Compound & Space group & Case & Functional & Remark & Direct multiphonon-emission cross section for valence-band hole capture at 150 K, q = -2 [cm²] \\
\hline
zinc-blende gallium arsenide & F$\bar{4}$3m & beryllium–vacancy complex ($\mathrm{Be_{Ga}}$–$\mathrm{v_{Ga}}$), total magnetic moment 3 μB for q = -1 and 2 μB for q = -2, metastable configuration at q = -1 & HSE06 + one-dimensional multiphonon theory & the spin is unsure; the pair isn't bound at some charges; from an extrapolated curve; such values missed their lab check badly, and real capture can be far faster & 1e-14 \\